Simulation summary

With r²SCAN, we obtain for trigonal LiScBeP2 (No. 156) a computed least direct gap of 1.19 eV.

Calculations on orthorhombic Cu4AsTe3 (No. 35) with r²SCAN yield a volume of 22.5 Å³ per atom.

With r²SCAN, we obtain for orthorhombic NaTiO2F (No. 62) a computed band gap of 1.84 eV.

Calculations on tetragonal Li2Dy2O(PO4)2 (No. 121) with r²SCAN yield a density of 5.21 g/cm³.